DFT results

We ran HSE06 hybrid DFT on Y2Zr2O5Se2 (I4/mmm, #139) and found that its theoretical band gap E_g is 2.69 eV.
When Nb2Ru2Zn (Cmcm, #63) is calculated with r2SCAN meta-GGA, the partial DOS of Nb 4d states at E_F per eV and Nb atom is 0.76, the partial DOS of Ru 4d states at E_F per eV and Ru atom is 0.59 and the partial DOS of Zn 3d states at E_F per eV and Zn atom is 0.043.